At the LDA (VWN) level, Co2SiGe (P4/mmm) (-2% uniaxial strain along [110]) shows a magnetic moment of 0.22 μB/atom. According to DFT-PBEsol, Cd2SSe (Cm) (remark: doubtful: it includes the strain energy of another functional's geometry) has an energy relative to the Pm order of 3.177 meV/atom. At the PET-MAD-S 1.6+D3(BJ) (machine-learned potential) level, In2GaAlP4 (R3m, no. 160) (+1.2% [11-20] uniaxial strain) shows a volume of 22.8 Å³/atom. At the r2SCAN+rVV10 level, WZrSe4 (P3m1, no. 156) shows a density of states within about 0.2 eV of the Fermi level of 0.303 states/eV per atom.